Compound & Space group & System & Method & Remark & Principal ¹⁷O hyperfine value (smallest in size) [MHz] & Principal ¹⁷O hyperfine value (middle in size) [MHz] & Principal ¹⁷O hyperfine value (largest in size) [MHz] & Core-polarization part of the isotropic ¹⁷O hyperfine coupling [MHz] \\
\hline
beta-Ga$_{2}$O$_{3}$ & - & niobium dopant on a gallium site (Nb$_\text{Ga}$), charge +1, spin 1/2, on the Ga site with 6 O at a mean 2.00 Å, about Cs symmetry, nucleus: O with 3 Ga at 1.88 to 2.08 Å and 1 Nb at 2.14 Å, 2.14 Å from the atom with the most spin, mean of 2 alike & HSE & - & 2.49 & 2.97 & -4.77 & 0.71 \\
cubic Y2O3 & Ia-3 & Ge on Y's site next to interstitial O, charge +2, spin 1/2, on the Y site with 6 O at a mean 2.28 Å, about C1 symmetry, nucleus: O with 3 Y at 2.26 to 2.35 Å and 1 O at 2.58 Å, with the most spin & HSE & - & 79.8 & 81.2 & -288 & 105 \\
α-Al$_{2}$O$_{3}$ & - & germanium–germanium complex (Ge$_\text{Al}$–Ge$_\text{Al}$), charge -1, spin 1/2, about C1 symmetry, nucleus: O with 2 Al at 1.80 to 1.92 Å and 2 Ge at 1.90 to 2.15 Å, 1.9 Å from the atom with the most spin & HSE & this charge is never the stable one & -20.6 & -20.6 & -52.0 & 8.06 \\
monoclinic HfO$_{2}$ & - & nitrogen–lithium complex (N$_\text{O}$–Li$_\text{i}$), charge +1, spin 1/2, on the O site with 3 Hf at a mean 2.08 Å, about C1 symmetry, nucleus: O with 3 Hf at 2.05 to 2.14 Å, 2.81 Å from the atom with the most spin & HSE & this charge is never the stable one & -3.24 & -3.44 & -19.4 & 4.31 \\
ordered Hf$_{0.5}$Zr$_{0.5}$O$_{2}$ & No. 7 & tungsten–vacancy complex (W$_\text{Hf}$–V$_\text{Zr}$), polar orthorhombic phase, Hf and Zr in alternate (001) planes, charge -3, spin 1/2, about C1 symmetry, nucleus: O with 1 W at 2.09 Å, 2 Zr at 2.14 to 2.38 Å and 1 Hf at 2.23 Å, 2.09 Å from the atom with the most spin & HSE & - & 4.38 & 6.00 & -10.1 & 2.52 \\
alpha-quartz GeO$_{2}$ & No. 152 & hafnium dopant on a germanium site (Hf$_\text{Ge}$), charge +1, spin 1/2, about C1 symmetry, nucleus: O with 2 Ge at 1.75 Å, 2.91 Å from the atom with the most spin & HSE & - & -3.31 & -3.35 & -14.2 & 2.75 \\
m-ZrO$_{2}$ & - & chlorine–tantalum complex (Cl$_\text{O}$–Ta$_\text{Zr}$), charge -1, spin 1/2, on the O site with 3 Zr at a mean 2.09 Å, about C1 symmetry, nucleus: O with 3 Zr at 2.08 to 2.27 Å and 1 Ta at 2.16 Å, 2.16 Å from the atom with the most spin & HSE & this charge is never the stable one & 2.05 & 7.14 & -8.27 & 1.90 \\